| formula | symmetry | case | theory | remark | result |
|---|---|---|---|---|---|
| cubic InCuAg₄ | F4̄3m | - | MACE-MPA-0 (machine-learned potential) | without LO-TO splitting | highest Γ-point phonon frequency 245 cm^-1 |
| MnAg2 | C2/m | - | optPBE-vdW | - | atomic volume 17.0 Å3/atom |
| monoclinic C₆FI₂N₃O₆ | C2 | constrained to the C₆HI₂N₃O₆ lattice | HSE06+D3(BJ) | - | calculated VBM–CBM gap 2.68 eV |
| tetragonal PtRu | P4/mmm | +2.25% [001]/[100] shear strain | r2SCAN meta-GGA | - | electronic density of states near the Fermi level (within about 0.2 eV) 1.335 states/eV per atom; mean Fermi velocity ⟨vF⟩ 4.857 10⁵ m/s; energy difference ΔE with respect to the unstrained lattice 4.985 meV atom⁻¹; shear stress 4.806 GPa |
| CsSbN2 | Fd-3m | - | GGA-PBEsol | - | single-crystal elastic constant C44 60.28 GPa; polycrystalline Poisson's ratio ν (Hill average) 0.326; aggregate compressional wave velocity VP 4.952 km/s; shear sound speed (polycrystalline) 2.514 km/s; Debye temperature from elastic constants 298.5 K |
| Li2YSbS4 | I-4m2 | - | GGA-PBEsol | without LO-TO splitting | highest Γ-point phonon frequency 284 cm^-1 |
| hexagonal PdZrMg | P6̄2m | - | optB88-vdW | - | atomic volume 19.0 Å3/atom |
| orthorhombic HfPbS₃ | Pnma | - | r2SCAN meta-GGA | - | energy relative to the Pm3̄m phase -199.3 meV atom⁻¹ |